DFT results

At the LAK level, Ga2AlAs3(100) (space group I-4m2, tetragonal) (6.1 Å film) (remark: doubtful: it includes the strain energy of another functional's geometry) shows a γ_surf of 0.82 J m⁻².
According to HSE06@PBE, a 2D form of 2H ε-GaSe (3 layers) has an EA of 3.75 eV. Experimentally, GaSe (phase not stated) has an electron affinity of 3.35 eV.
According to revPBE+D3(BJ), Ga2AlP2As(010) (space group Cm, monoclinic) (5.9 Å film) (remark: doubtful: it includes the strain energy of another functional's geometry) has a γ_surf of 1.21 J m⁻².
At the PBE level, VN(11-20) (space group P63/mmc, hexagonal) (5.5 Å film) shows an E_vac − EF of 3.77 eV. As measured, VN (Fm-3m) has a work function of 3.56 eV.
According to r²SCAN, Ti2TaMoC4 (space group Cm, monoclinic) has an electronic density of states near the Fermi level (within about 0.4 eV) of 0.341 states/eV per atom.
According to PBEsol+D3(BJ), the (10-10) surface of wurtzite AlN (space group P63mc) (5.4 Å film) has an ionization potential (IP) of 5.75 eV. In the lab, AlN (P63mc) shows an ionisation energy of 9.5 eV (air-exposed epitaxial film, unchanged after sputter and anneal, synchrotron ARUPS).
According to PBEsol, Al6PAs5 (space group Pm) has an orientationally averaged effective hole mass (harmonic average) of 0.249 m₀.
According to r²SCAN, a (001)-oriented slab of GeO2 (about 9 Å thick, with Se for the outermost O) has an EA of 5.07 eV.
At the MS2 level, the (11-20) surface of Ga3P2As (space group P3m1) (7.7 Å film) shows an EA of 4.16 eV.
According to PBE, Fe(001) (space group Fm-3m, cubic) (18.7 Å film) (remark: doubtful) has an electronic density of states near the Fermi level (within about 0.2 eV) of 1.840 states/eV per atom.
According to r²SCAN, Li3Ga2 (space group R-3m) has an electronic density of states near the Fermi level (within about 0.2 eV) of 0.174 states/eV per atom.
At the r²SCAN level, AlB2-type YB2(11-20) (11.5 Å film) shows an electronic density of states near the Fermi level (within about 0.2 eV) of 0.358 states/eV per atom.
At the LDA level, the (11-20) surface of SnSiGe2 (space group R3m) (6.2 Å film, hydrogen-capped) (remark: doubtful: it includes the strain energy of another functional's geometry) shows a surface energy referenced to the bulk and molecular H2 of 0.216 J m⁻².
According to MEAM (force field), Fe5Ni(010) (space group Cmmm, orthorhombic) (18.1 Å film) has a γ_surf of 2.32 J m⁻².
At the PET-OMat-S (machine-learned potential) level, ordered FeTe0.5Se0.5(11-20) (space group R-3m, rhombohedral) (7.3 Å film) shows a γ_surf of 0.12 J m⁻².
At the MACE-MPA-0 (machine-learned potential) level, the (10-10) surface of Sc2InGaO6 (space group P-3m1) (5.8 Å film) shows a γ_surf of 0.90 J m⁻².